* ClPZn2 (space group No. 115): r2SCAN+rVV10 D_calc 3.84 g/cm^3, cohesive energy E_c 2.72 eV per atom
* Rb2AuBi (space group Cmcm): DFT (r2SCAN) D_calc 6.02 g/cm^3, cohesive energy E_c 2.32 eV per atom
* CoCuHf2Sn2 (space group No. 115): DFT (r2SCAN) D_calc 10.47 g/cm^3, ΔE vs. competing phases -99 meV atom⁻¹, cohesive energy E_c 5.09 eV per atom
* B4N3Ti5 (space group No. 164): DFT-PBE D_calc 4.95 g/cm^3, ΔE vs. competing phases 27 meV atom⁻¹, cohesive energy E_c 6.97 eV per atom, DOS at the Fermi level 0.40 per eV per atom
* AlK3Sb2 (space group No. 72): r2SCAN+rVV10 D_calc 2.91 g/cm^3, ΔE vs. competing phases -10 meV atom⁻¹, cohesive energy E_c 2.58 eV per atom
* Ba2BiIn13Te2 (space group No. 63): r2SCAN+rVV10 D_calc 6.78 g/cm^3, cohesive energy E_c 3.01 eV per atom, DOS at the Fermi level 0.34 per eV per atom
* Ga8N9Zr2 (space group No. 156): DFT (r2SCAN) D_calc 6.23 g/cm^3, cohesive energy E_c 4.89 eV per atom, DOS at the Fermi level 0.069 per eV per atom
* H3Ti2Zr (space group No. 166): DFT (r2SCAN) D_calc 4.77 g/cm^3, ΔE vs. competing phases 34 meV atom⁻¹, cohesive energy E_c 4.11 eV per atom, DOS at the Fermi level 0.30 per eV per atom
* AcPt2 (space group No. 191): DFT-PBE D_calc 13.72 g/cm^3, ΔE vs. competing phases -46 meV atom⁻¹, cohesive energy E_c 5.92 eV per atom, DOS at the Fermi level 1.32 per eV per atom
* IrSiTh (space group No. 109): r2SCAN+rVV10 D_calc 12.04 g/cm^3, ΔE vs. competing phases 18 meV atom⁻¹, cohesive energy E_c 7.33 eV per atom, DOS at the Fermi level 0.76 per eV per atom
* monoclinic RbTaO3 (space group C2/m): r2SCAN+rVV10 D_calc 6.36 g/cm^3, ΔE vs. competing phases 11 meV atom⁻¹, cohesive energy E_c 6.43 eV per atom
* CaIrO3 (space group Cmcm): DFT (r2SCAN) D_calc 8.24 g/cm^3, ΔE vs. competing phases -2 meV atom⁻¹, cohesive energy E_c 5.45 eV per atom, DOS at the Fermi level 0.24 per eV per atom
* MoO3·2H2O (space group No. 4): r2SCAN+rVV10 D_calc 3.19 g/cm^3, ΔE vs. competing phases 12 meV atom⁻¹, cohesive energy E_c 4.42 eV per atom [experiment: MoO3(H2O)2 (sidwillite, P21/c): density = 3.124 g/cm³]
* Bi2OPbS3 (space group No. 129): r2SCAN+rVV10 D_calc 7.69 g/cm^3, ΔE vs. competing phases 22 meV atom⁻¹, cohesive energy E_c 3.63 eV per atom
* AlRe2 (space group No. 139): r2SCAN+rVV10 D_calc 15.68 g/cm^3, ΔE vs. competing phases -62 meV atom⁻¹, cohesive energy E_c 6.87 eV per atom, DOS at the Fermi level 0.45 per eV per atom
* AlCdSbTe (space group No. 29): DFT (r2SCAN) D_calc 5.04 g/cm^3, ΔE vs. competing phases 12 meV atom⁻¹, cohesive energy E_c 2.78 eV per atom